{"compound": "4H-silicon carbide", "system": "vanadium-for-Si substitution paired with a B-for-Si substitution, 4H polytype, charge -1, spin 1/2, on the hexagonal site of Si and the quasi-cubic site of Si, about C1 symmetry, nucleus: Si with 4 C at 1.85 to 1.89 Å, 3.11 Å from the atom with the most spin", "method": "PBEsol on HSE06 geometries", "integrated spin magnetization in the atom's Voronoi volume [electrons]": 0.014}